First-principles data

Gd2O3 in Ia-3 was studied in r²SCAN, where its mean atoms-in-molecules (AIM) basin volume for Gd equals 15.3 Å3 and its mean atoms-in-molecules (AIM) basin volume for O equals 16.0 Å3. Within r²SCAN, SrTeO₄ in C2/c is found to have a mean atoms-in-molecules (AIM) basin volume for Sr of 17.4 Å3, a mean atoms-in-molecules (AIM) basin volume for Te of 9.3 Å3 and a mean atoms-in-molecules (AIM) basin volume for O of 14.8 Å3. MoO₂F in Cm was studied in r²SCAN+U, where its mean atoms-in-molecules (AIM) basin volume for Mo equals 9.6 Å3, its mean atoms-in-molecules (AIM) basin volume for O equals 15.3 Å3 and its mean atoms-in-molecules (AIM) basin volume for F equals 14.7 Å3. K2CdFeCl6 in P-1 was studied in r²SCAN+U+rVV10, where its mean atoms-in-molecules (AIM) basin volume for K equals 21.7 Å3, its mean atoms-in-molecules (AIM) basin volume for Cd equals 15.4 Å3, its mean atoms-in-molecules (AIM) basin volume for Fe equals 10.8 Å3 and its mean atoms-in-molecules (AIM) basin volume for Cl equals 29.8 Å3. Y2Pd4Zn5 in Fmmm was studied in r²SCAN, where its mean atoms-in-molecules (AIM) basin volume for Y equals 16.4 Å3, its mean atoms-in-molecules (AIM) basin volume for Pd equals 21.0 Å3 and its mean atoms-in-molecules (AIM) basin volume for Zn equals 15.8 Å3. Within r²SCAN+rVV10, Na4SrGe2Se6 in C2 is found to have a mean atoms-in-molecules (AIM) basin volume for Na of 9.8 Å3, a mean atoms-in-molecules (AIM) basin volume for Sr of 19.9 Å3, a mean atoms-in-molecules (AIM) basin volume for Ge of 16.4 Å3 and a mean atoms-in-molecules (AIM) basin volume for Se of 40.1 Å3. Within r²SCAN, Ca₃Ag₃P (calcium silver phosphide) in Cmcm is found to have a mean atoms-in-molecules (AIM) basin volume for Ca of 15.3 Å3, a mean atoms-in-molecules (AIM) basin volume for Ag of 27.8 Å3 and a mean atoms-in-molecules (AIM) basin volume for P of 42.1 Å3. NbGa₂ intermetallic in I4₁/amd was studied in r²SCAN, where its mean atoms-in-molecules (AIM) basin volume for Nb equals 15.9 Å3 and its mean atoms-in-molecules (AIM) basin volume for Ga equals 16.2 Å3. Within r²SCAN, ScCu₄Si₂ (scandium copper silicide) in R3̄m is found to have a mean atoms-in-molecules (AIM) basin volume for Sc of 11.2 Å3, a mean atoms-in-molecules (AIM) basin volume for Cu of 12.8 Å3 and a mean atoms-in-molecules (AIM) basin volume for Si of 17.3 Å3. Within r²SCAN, AgAl₃ intermetallic in Pmmn is found to have a mean atoms-in-molecules (AIM) basin volume for Ag of 19.7 Å3 and a mean atoms-in-molecules (AIM) basin volume for Al of 15.0 Å3. Within r²SCAN+rVV10, K2HoErTe4 in P2/m is found to have a mean atoms-in-molecules (AIM) basin volume for K of 22.1 Å3, a mean atoms-in-molecules (AIM) basin volume for Ho of 17.4 Å3, a mean atoms-in-molecules (AIM) basin volume for Er of 17.1 Å3 and a mean atoms-in-molecules (AIM) basin volume for Te of 49.0 Å3. Sr2Pt9Al16 in Immm was studied in r²SCAN, where its mean atoms-in-molecules (AIM) basin volume for Sr equals 17.8 Å3, its mean atoms-in-molecules (AIM) basin volume for Pt equals 34.3 Å3 and its mean atoms-in-molecules (AIM) basin volume for Al equals 7.2 Å3. InSn₂Bi intermetallic in P4/mmm was studied in r²SCAN+rVV10, where its mean atoms-in-molecules (AIM) basin volume for In equals 25.2 Å3, its mean atoms-in-molecules (AIM) basin volume for Sn equals 27.7 Å3 and its mean atoms-in-molecules (AIM) basin volume for Bi equals 30.2 Å3. Mg₂NiPd intermetallic in P4/mmm was studied in r²SCAN, where its mean atoms-in-molecules (AIM) basin volume for Mg equals 5.4 Å3, its mean atoms-in-molecules (AIM) basin volume for Ni equals 22.8 Å3 and its mean atoms-in-molecules (AIM) basin volume for Pd equals 25.4 Å3. Within r²SCAN, Hf₃RhZn₂ intermetallic in P4/mmm is found to have a mean atoms-in-molecules (AIM) basin volume for Hf of 15.4 Å3, a mean atoms-in-molecules (AIM) basin volume for Rh of 21.9 Å3 and a mean atoms-in-molecules (AIM) basin volume for Zn of 18.5 Å3. Ni₂B (nickel boride) in C2/m was studied in r²SCAN, where its mean atoms-in-molecules (AIM) basin volume for Ni equals 9.7 Å3 and its mean atoms-in-molecules (AIM) basin volume for B equals 6.8 Å3. MoIrPt intermetallic in Imm2 was studied in r²SCAN, where its mean atoms-in-molecules (AIM) basin volume for Mo equals 12.3 Å3, its mean atoms-in-molecules (AIM) basin volume for Ir equals 16.1 Å3 and its mean atoms-in-molecules (AIM) basin volume for Pt equals 16.2 Å3. Mg₁₄NiVO₁₆ (magnesium nickel vanadium oxide) in Pmmm was studied in r²SCAN+U, where its mean atoms-in-molecules (AIM) basin volume for Mg equals 4.5 Å3, its mean atoms-in-molecules (AIM) basin volume for Ni equals 8.6 Å3, its mean atoms-in-molecules (AIM) basin volume for V equals 9.3 Å3 and its mean atoms-in-molecules (AIM) basin volume for O equals 13.7 Å3. Within r²SCAN+rVV10, RbLiHgS2 in I-4m2 is found to have a mean atoms-in-molecules (AIM) basin volume for Rb of 27.6 Å3, a mean atoms-in-molecules (AIM) basin volume for Li of 3.6 Å3, a mean atoms-in-molecules (AIM) basin volume for Hg of 24.4 Å3 and a mean atoms-in-molecules (AIM) basin volume for S of 31.7 Å3. Within r²SCAN+rVV10, KMgRuCl6 in P312 is found to have a mean atoms-in-molecules (AIM) basin volume for K of 21.7 Å3, a mean atoms-in-molecules (AIM) basin volume for Mg of 5.4 Å3, a mean atoms-in-molecules (AIM) basin volume for Ru of 13.5 Å3 and a mean atoms-in-molecules (AIM) basin volume for Cl of 30.9 Å3. Within r²SCAN, YMgPdZn intermetallic in F4̄3m is found to have a mean atoms-in-molecules (AIM) basin volume for Y of 15.4 Å3, a mean atoms-in-molecules (AIM) basin volume for Mg of 6.7 Å3, a mean atoms-in-molecules (AIM) basin volume for Pd of 30.4 Å3 and a mean atoms-in-molecules (AIM) basin volume for Zn of 24.9 Å3. Within r²SCAN, NbCuGeSi in P4/nmm is found to have a mean atoms-in-molecules (AIM) basin volume for Nb of 14.2 Å3, a mean atoms-in-molecules (AIM) basin volume for Cu of 12.1 Å3, a mean atoms-in-molecules (AIM) basin volume for Ge of 16.5 Å3 and a mean atoms-in-molecules (AIM) basin volume for Si of 15.5 Å3. Within r²SCAN, PbReO₄I in Pmn2₁ is found to have a mean atoms-in-molecules (AIM) basin volume for Pb of 24.2 Å3, a mean atoms-in-molecules (AIM) basin volume for Re of 11.4 Å3, a mean atoms-in-molecules (AIM) basin volume for O of 16.4 Å3 and a mean atoms-in-molecules (AIM) basin volume for I of 42.0 Å3. Pb₂HfS₄ (lead hafnium sulfide) in Pbam was studied in r²SCAN+rVV10, where its mean atoms-in-molecules (AIM) basin volume for Pb equals 24.5 Å3, its mean atoms-in-molecules (AIM) basin volume for Hf equals 12.5 Å3 and its mean atoms-in-molecules (AIM) basin volume for S equals 27.4 Å3. Within r²SCAN, YAlB₄ (yttrium aluminum boride) in Pbam is found to have a mean atoms-in-molecules (AIM) basin volume for Y of 12.9 Å3, a mean atoms-in-molecules (AIM) basin volume for Al of 4.9 Å3 and a mean atoms-in-molecules (AIM) basin volume for B of 10.9 Å3. Within r²SCAN, CaLa6In5 in Immm is found to have a mean atoms-in-molecules (AIM) basin volume for Ca of 17.8 Å3, a mean atoms-in-molecules (AIM) basin volume for La of 27.9 Å3 and a mean atoms-in-molecules (AIM) basin volume for In of 39.6 Å3. Ba₂PdAg₂ intermetallic in C2/m was studied in r²SCAN, where its mean atoms-in-molecules (AIM) basin volume for Ba equals 30.3 Å3, its mean atoms-in-molecules (AIM) basin volume for Pd equals 30.1 Å3 and its mean atoms-in-molecules (AIM) basin volume for Ag equals 32.4 Å3. Within r²SCAN, CaRhAl₄ intermetallic in Pmma is found to have a mean atoms-in-molecules (AIM) basin volume for Ca of 14.0 Å3, a mean atoms-in-molecules (AIM) basin volume for Rh of 37.2 Å3 and a mean atoms-in-molecules (AIM) basin volume for Al of 14.8 Å3. Within r²SCAN, Zr₃NbAl₂ intermetallic in P3̄m1 is found to have a mean atoms-in-molecules (AIM) basin volume for Zr of 17.4 Å3, a mean atoms-in-molecules (AIM) basin volume for Nb of 21.9 Å3 and a mean atoms-in-molecules (AIM) basin volume for Al of 22.0 Å3. Within r²SCAN+rVV10, C12H12BiI3N2 in P-1 is found to have a mean atoms-in-molecules (AIM) basin volume for N of 14.8 Å3, a mean atoms-in-molecules (AIM) basin volume for H of 6.7 Å3, a mean atoms-in-molecules (AIM) basin volume for C of 10.6 Å3, a mean atoms-in-molecules (AIM) basin volume for Bi of 23.3 Å3 and a mean atoms-in-molecules (AIM) basin volume for I of 51.0 Å3. Within r²SCAN, Hf₂Ti₅In₅ intermetallic in C2/m is found to have a mean atoms-in-molecules (AIM) basin volume for Hf of 19.1 Å3, a mean atoms-in-molecules (AIM) basin volume for Ti of 14.7 Å3 and a mean atoms-in-molecules (AIM) basin volume for In of 25.0 Å3. Within r²SCAN+U, Rb₂NpBr₄F₂ in C2/m is found to have a mean atoms-in-molecules (AIM) basin volume for Rb of 29.7 Å3, a mean atoms-in-molecules (AIM) basin volume for Np of 18.6 Å3, a mean atoms-in-molecules (AIM) basin volume for Br of 40.7 Å3 and a mean atoms-in-molecules (AIM) basin volume for F of 19.1 Å3.